First-principles data

| Compound | Space group | Case | Method | Remark | Result |
|---|---|---|---|---|---|
| VOBr₂ | Immm, no. 71 | 2D slab, 1 monolayer | r²SCAN+rVV10 | - | conduction band minimum below the vacuum level 6.4 eV |
| Ti₂GaN | - | film, in (11-20) orientation,, thickness t ≈ 9 Å (ordered-cell indices), Hf substitution at the outermost Ti sites | PBEsol | - | DOS within ~0.2 eV of EF 0.581 states/eV per atom; electron spin polarization in an energy window around EF 4.73 %; maximum spin magnetic moment on a single atom 0.037 Bohr magnetons |
| Ga₃Al₃Sb₂PAs₃ | Cm, no. 8 | (010) surface, film thickness 12.3 Å | HLE16 | - | ionization potential 6.2 eV |
| TiMoN | I4₁md, no. 109 | (110) surface, film thickness 4.4 Å | PBEsol | - | DOS within ~0.2 eV of EF 1.017 states/eV per atom |
| B19′ NiTi | - | (100) surface, film thickness 8.4 Å | LDA | - | DOS within ~0.2 eV of EF 1.033 states/eV per atom |
| CuSO₄ | - | neutral copper vacancy defect in a sheet, 24-atom supercell | WC | - | net spin magnetisation per cell 1 Bohr magnetons; maximum spin magnetic moment on a single atom 0.549 Bohr magnetons |
| CaRh₂GaSi | I4mm, no. 107 | aluminum-for-gallium substitution, 1 out of 5 | r2SCAN | - | a-axis length 4.158 Å; lattice constant c 10.06 Å; average of the 5 shortest interatomic distances from the doping site 2.481 Å; ΔV_atom/V_atom 0.124 % |
| Sc3PtZn3Si2 | P-62m | (10-10) surface, 22.5 Å film | LDA | doubtful: it includes the strain energy of another functional's geometry | surface formation energy 1.9 J m-2 |
| BaSc₂Se₄O₁₂ | P-1, no. 2 | bismuth-for-selenium substitution (site 2 of 2), 1 out of 8 | vdW-DF-C09 | - | net spin magnetisation per cell 1 Bohr magnetons; maximum spin magnetic moment on a single atom 0.268 Bohr magnetons |
| 2H delafossite AgAlO₂ | - | platinum-for-silver substitution, 1 out of 8 | r2SCAN | - | a-axis length 2.871 Å; lattice constant c 12.24 Å; average of the 2 shortest interatomic distances from the doping site 2.063 Å; ΔV_atom/V_atom -0.692 % |
| Pd3NiSe6 | R3 | - | HSE06 | doubtful | DOS within ~0.4 eV of EF 0.347 states/eV per atom |
| Zr₂Sn₃Se₁₀ | C2/m, no. 12 | 2D slab, 1 monolayer | rVV10 | - | formation energy -0.6 eV atom⁻¹ |
| Y₃Te₂Se | I4/mmm, no. 139 | (110) surface, film thickness 11.8 Å | r²SCAN+SOC | - | DOS within ~0.2 eV of EF 0.486 states/eV per atom |
| In5AlP5As | Pm | - | r²SCAN+D4 | - | calculated largest eigenvalue gap in the neighborhood of the Fermi level 1.180 eV; calculated gap between the highest occupied and lowest unoccupied levels 1.180 eV |
| Ga₃Al₃N₄P₂ | P-4m2, no. 115 | germanium-for-phosphorus substitution, 1 out of 8 | r2SCAN | - | a-axis length 3.393 Å; lattice constant c 14.17 Å; average of the 4 shortest interatomic distances from the doping site 2.358 Å; ΔV_atom/V_atom 0.519 % |
| NbCrN | P4/nmm | neutral N interstitial, 24-atom cell | HSE12 | - | DOS within ~0.4 eV of EF 0.233 states/eV per atom |